gas-phase electron-impact dissociative ionization e + CO2 → CO⁺ + O + 2e
functional: ωB97M-V//ωB97X-D3(BJ)
remark: not checked against measurements
thermochemical threshold energy at 0 K: 19.65 eV

diamond cubic Si (Fd-3m), S on Si's site next to Sb on Si's site, charge 0, C3v symmetry, atom: the defect's S, with 3 Si as neighbours
functional: PBEsol at r2SCAN's lattice
single-atom (Einstein) wavenumber (stiffest axis, with all other atoms held, 64-site cell): 256 cm-1

gas-phase oxidative addition CoCp(CO) + H2 → CoH2Cp(CO)
functional: r2SCAN-D4//ωB97X-D3(BJ)
remark: the same calculation in ωB97M-V missed its lab check on transition metals' reaction enthalpies
reaction enthalpy at 298 K: -67.9 kJ/mol

gas-phase reaction Si(OCH3)3(CH2CH2CH3) + Si(NH2)4 → Si(NH2)(OCH3)2(CH2CH2CH3) + Si(NH2)3(OCH3), second reactant: a molecular model of an amino group; surface modeled: silicon nitride
functional: transition-state theory with Eckart tunneling on r2SCAN-D4//ωB97X-D3(BJ)
remark: not checked against measurements; a lower saddle may exist
log10 of the rate constant in cm³ molecule⁻¹ s⁻¹ (100 °C, high-pressure limit): -28.1
log10 of the rate constant in cm³ molecule⁻¹ s⁻¹ (200 °C, high-pressure limit): -25.9
log10 of the rate constant in cm³ molecule⁻¹ s⁻¹ (300 °C, high-pressure limit): -24.4
log10 of the rate constant in cm³ molecule⁻¹ s⁻¹ (400 °C, high-pressure limit): -23.3

indium gallium oxide (amorphous, 1 In per 5 Ga), Ga atom (bonded to 4 O; 3.11 Å from the defect) at an O vacancy holding one H (charge +1; as H on metal; the missing O was bonded to 3 Ga; nearest metals Ga at 1.9 Å, Ga at 2.1 Å, Ga at 2.3 Å, In at 3.0 Å and Ga at 3.4 Å)
functional: r²SCAN
remark: such values missed their lab check; a learned potential made the glass
quadrupole coupling C_Q of ⁷¹Ga: 12.2 MHz
field-gradient asymmetry η: 0.51

supported Cu_6 cluster on a single layer of MoSe2, lowest heaped or upright form
functional: r2SCAN+rVV10
shortest Cu-Cu distance within the cluster: 2.34 Å
shortest distance to a surface Se atom: 2.38 Å
net Bader charge on the cluster: 0.55 e
net Hirshfeld spin moment on the cluster: 0.0 μB
adhesion energy against the free cluster frozen in this shape (positive if bound): 3.50 eV

amorphous InGaZnO4 surface with an OH density of 6.9 nm⁻², reaction O-H* + O-AlMeCl* → (O)2AlCl* + CH4 (later ligand exchange; following O-H* + AlMe2Cl → O-AlMeCl* + CH4; the grafted Al is bonded to one O and one OH of the surface), 1.16 nm² cell
functional: rev-vdW-DF2//r2SCAN+rVV10
remark: r2SCAN+rVV10 missed its lab check on barriers; one patch of a glass that a learned potential made
activation barrier: 1.25 eV
reverse barrier (from the adsorbed products): 0.92 eV

the aqueous cleavage of the Si-N bond of SiF3-N(SiH3)2 (a cluster model of silicon nitride) by NH2OH (by its O), 3 further explicit waters, etchant at 1 mol/L, associative path
functional: ωB97M-V/C-PCM//B3LYP-D4
remark: this method missed its lab check
Gibbs energy of the third intermediate relative to the separated reactants (adduct, 25 °C): 20.5 kJ/mol
Gibbs energy of the fourth transition state relative to the separated reactants (Si-N breaks, 25 °C): 35.8 kJ/mol
Gibbs energy of the product complex relative to the separated reactants (25 °C): -26.1 kJ/mol

cleavage of the VOCl2–Cl bond in gas-phase VOCl3
functional: PBE0-D3(BJ)//ωB97X-D3(BJ)
remark: not checked against measurements
bond dissociation energy at 0 K: 3.22 eV

La-doped layered hexagonal Al0.83Sc0.17N (2.08% of cation sites, layers held flat), stress-free, one quasi-random Al39Sc8LaN48 cell
functional: r2SCAN+rVV10
effective coordination number of Al: 4.5
mean bond length of Al: 1.965 Å
effective coordination number of La: 4.9
mean bond length of La: 2.281 Å
effective coordination number of Sc: 4.8
mean bond length of Sc: 2.093 Å

MoP (P-6m2), interstitial Cu
functional: PBEsol on r2SCAN geometries
remark: not checked against measurements
solution energy (against bulk Cu): 3.27 eV

bare W(110), reaction AlMe3 → AlMe2* + Me* (AlMe3 = trimethylaluminium) at a full inhibitor layer of butanethiol (bound by BuSH → C4H9* + S* + ½ H2; 2.7 per nm²), less one molecule per cell,, 1.48 nm² cell, gas at 10 Pa
functional: transition-state theory on r2SCAN+rVV10
remark: not checked against measurements; from a constrained structure, not a true saddle; the product can fall back, so it assumes a further step that takes 1 s; with estimated vibrations
log10 of the net rate per site in s⁻¹, ignoring competing reactions (150 °C): 4.2
log10 of the net rate per site in s⁻¹, ignoring competing reactions (250 °C): 3.6
log10 of the net rate per site in s⁻¹, ignoring competing reactions (350 °C): 3.0

dried amorphous SiO2, with strained, exposed Si and 1.4 free OH per nm², reaction O-H* + HfCl4 → O-HfCl3* + HCl at a full inhibitor layer of aniline (bound by aniline → C6H6N* + H*; 1.4 per nm²), less one molecule per cell,, 1.45 nm² cell
functional: rev-vdW-DF2//r2SCAN+rVV10
remark: not checked against measurements; one patch of a glass that a learned potential made; the slab has a lower form
transition-state energy (relative to the separated reactants): -0.08 eV
activation barrier (from the adsorbed state): 1.13 eV
shift of the transition-state energy by the inhibitor (inhibited less uninhibited surface, each at its best site): 0.13 eV
reaction energy (from the separated reactants to the adsorbed products): -0.61 eV
reaction energy (from the separated reactants to the separated products): -0.15 eV

interstitial oxygen in amorphous indium gallium zinc oxide (In:Ga:Zn = 1:1:4), at a site where it rests at charge 0 as a peroxide ion, with O bonded to Zn at 1.94 Å, Zn at 2.02 Å, Zn at 2.26 Å, and O bonded to In at 2.11 Å, In at 2.19 Å, Fermi level at the conduction band minimum, against ½O2
functional: HISS
remark: a learned potential made the glass; not checked against measurements, and a related check on crystals missed; one site in one model
formation energy (charge 0): 0.37 eV
formation energy (charge -2): -1.77 eV

MgO, As substitutional on O, charge +1, 2 unpaired electrons, no free-carrier scattering, 1e20 defects/cm³
functional: HSE06 (partly with r2SCAN force constants) + T-matrix and Boltzmann transport
remark: the same calculation in r2SCAN missed its lab check on dopants that give free carriers; the defect's scattering is probably a little low; leaves out scattering by the defect's spin or reorientation
lattice thermal conductivity at 200 K: 47.5 W/(m K)
lattice thermal conductivity at 400 K: 27.2 W/(m K)
lattice thermal conductivity at 600 K: 18.9 W/(m K)

gaseous Ga(thd), thd: 2,2,6,6-tetramethyl-3,5-heptanedionato
functional: PBE0-D3(BJ)
Ga-O distance (centre to ligand): 2.022 Å
intrinsic atomic orbital charge on the central Ga: 0.41 e
Bader charge on the central Ga: 0.73 e

amorphous Al2O3, reaction Al-O + H2 → Al-H + H-O of one molecule with one Al-O bond, at one 1.72 Å bond picked for a low transition state, with the attacked Al bonded to 4 O, and the leaving O to 3 Al at angles of 127° and 148° to the bond
functional: PBE0-D3(BJ) on r2SCAN+rVV10 geometries
remark: a learned potential made the glass
theoretical gap of the cell at Γ (before the molecule comes): 6.23 eV
theoretical gap of the cell at Γ (with the molecule beside it, before it reacts): 6.14 eV

Rh(111) (clean surface), surface Rh atom (bonded to 9 Rh, and to C and W of the adsorbate; 0.2 Å above the adsorbate-free surface's top heavy atom; one of 2 alike) beside reacted W(CO)6 (split into C4O4W (on Rh) and 2 × CO (on Rh)), coverage 1.01 per nm²
functional: RPBE ΔSCF on r2SCAN+rVV10 geometries
remark: its lab check passed, but had no case like this; other products may be lower
core-level Rh 3d5/2 binding energy (from the Fermi level, calibrated to one measured line): 306.97 eV
core-level Rh 3d5/2 binding-energy shift (relative to the substrate's own line): -0.25 eV

Ta(N(CH3)2)2 adsorbed on N-terminated ε-TaN(10-11)
functional: r2SCAN+rVV10//rev-vdW-DF2
remark: the same calculation in rev-vdW-DF2 missed its lab check
formation energy (against Ta(s), CH4(g), NH3(g) and H2(g)): 1.39 eV

ligand substitution reaction [In(H2O)6]³⁺ + C3H3NS → [In(C3H3NS)(H2O)5]³⁺ + H2O in water, ligand, in any protonation state: thiazole
functional: r2SCAN-D4/SMD//B3LYP-D4 with no outer waters
remark: the same calculation in ωB97M-V/SMD missed its lab check; the method's mean absolute error on like measurements is 8.8 log units
log10 of the binding constant at 25 °C: 1.5

step in which adsorbed Al(CH3)2 and adsorbed CuI react to give adsorbed Al(CH3)2I and adsorbed Cu on Al-terminated θ-CuAl2(001)
functional: harmonic transition-state theory on r2SCAN+rVV10//rev-vdW-DF2
remark: the same calculation in rev-vdW-DF2 missed its lab check on barriers
log10 of the forward rate constant in s⁻¹ (200 °C, per site at unit coverages): 4.0
log10 of the forward rate constant in s⁻¹ (300 °C, per site at unit coverages): 5.4
log10 of the forward rate constant in s⁻¹ (400 °C, per site at unit coverages): 6.4

protonolysis reaction GeH4(g) + HCl(g) → GeH3Cl(g) + H2(g)
functional: ωB97M-V//ωB97X-D3(BJ)
Eckart tunneling factor at the highest transition state (100 °C): 2
Eckart tunneling factor at the highest transition state (200 °C): 1.5
Eckart tunneling factor at the highest transition state (300 °C): 1.3
Eckart tunneling factor at the highest transition state (400 °C): 1.2

gaseous HfCpF, name: (cyclopentadienyl)fluorohafnium
functional: ωB97M-V//ωB97X-D3(BJ)
remark: spin-contaminated; not a one-electron transition, so may not be a spectrum's first strong band
Hf 6s share of the orbital emptied by vertical ionization: 54 %
Hf 5d share of the orbital emptied by vertical ionization: 41 %
root-mean-square radius of the orbital emptied by vertical ionization: 1.8 Å

the reaction Ti(cyclo[CCHCHCHCHCH])* → Ti* + cyclo[CCHCHCHCHCH]* on Si-terminated C49-TiSi2(021) (axes a < c < b)
functional: optB88-vdW//rev-vdW-DF2
remark: this method puts whole depositions too far uphill
reaction energy (each species adsorbed separately): 0.86 eV

reaction N2H4* + I* → NH2NH* + HI* on the Mo(111) surface
functional: rev-vdW-DF2
remark: this method missed its lab check
activation barrier from the separately adsorbed reactants: 2.39 eV

perovskite SrTiO3 with 1 Zr for Ti in 4 formula units, (001) film at +1% biaxial strain, space group P1, pseudocubic axes a ≤ b
functional: PBEsol on r2SCAN+rVV10 geometries
remark: not checked against measurements; for one orientation of the dopants
mean Born effective charge of Sr along a: 2.54 e
mean Born effective charge of Sr along b: 2.54 e
mean Born effective charge of Sr along c: 2.54 e
mean Born effective charge of Zr along a: 6.45 e
mean Born effective charge of Zr along b: 6.45 e
mean Born effective charge of Zr along c: 6.56 e

XeF2 over fluorinated β-Ga2O3(010) bearing F at 2.9 nm⁻² in terminal and 8.7 nm⁻² in bridging sites, coverage 0.73 per nm², intact
functional: r2SCAN+rVV10
remark: the surface is metastable, as it has a lower form
net Bader charge on the adsorbate: 0.10 e
vacuum level shift on adsorption: -0.61 eV

bixbyite In2O3 (Ia-3), Ti on In's site next to a vacancy of In, charge -1, spin 1/2, on the In site with 6 O at a mean 2.18 Å and the In site with 6 O at a mean 2.19 Å, about C1 symmetry, nucleus: O with 3 In at 2.20 to 2.27 Å, with the most spin
functional: DD-PBE0 on HSE06 geometries
remark: this charge is never the stable one
isotropic ¹⁷O hyperfine coupling a: -47.2 MHz
axial ¹⁷O hyperfine coupling b (A∥ = a + 2b): -125 MHz
quadrupole coupling eQVzz/h of ¹⁷O: -14.0 MHz
net spin on the atom (in its Voronoi cell): 0.857 electrons

Ruddlesden-Popper phase Sr3Ti2O7, (001) film at +1% biaxial strain, space group I4/mmm, the ideal Ruddlesden-Popper cell's axes a ≤ b
functional: LDA
remark: the same calculation in r2SCAN+rVV10 missed its lab check; functionals disagree on whether it's polar; its symmetry isn't settled; r2SCAN+rVV10 missed a lab check of how strain shifts anatase's soft mode
soft-mode frequency along a: 61 cm-1
soft-mode frequency along b: 61 cm-1
soft-mode frequency along c: 201 cm-1
soft-mode share of the ionic permittivity along a: 0.49
soft-mode share of the ionic permittivity along b: 0.49
soft-mode share of the ionic permittivity along c: 0.29

non-resonant production of the fragment ion pair Sb⁺ + SH⁻ by electron impact on gaseous Sb(SH)
functional: PBE0-D3(BJ)//ωB97X-D3(BJ)
remark: not checked against measurements; an atom's spin-orbit lowering may be too small
thermochemical threshold energy at 0 K: 8.99 eV

O-site N dopant in amorphous InGaZnO (In/Ga/Zn = 3/1/1), at an O site originally bonded to Zn at 2.07 Å, In at 2.12 Å, In at 2.16 Å, In at 2.22 Å, Fermi level at the conduction band minimum, against ½N2 and ½O2
functional: HISS
remark: a learned potential made the glass; not checked against measurements, and a related check on crystals missed; a single hole may be bound too weakly; one site in one model
formation energy (charge 0): 5.27 eV

intermediate formed when TiF4 undergoes gas-phase ligand exchange with AlCl3 to yield TiClF3 and AlCl2F, singlet, with both the old and the new bonds
functional: ωB97X-D3(BJ)
Ti-F distance (bond that the reaction breaks): 2.09 Å
Ti-F Mayer bond order (bond that the reaction breaks): 0.33
Al-Cl distance (bond that the reaction breaks): 2.16 Å
Al-Cl Mayer bond order (bond that the reaction breaks): 0.90
Ti-Cl distance (bond that the reaction forms): 2.66 Å
Ti-Cl Mayer bond order (bond that the reaction forms): 0.43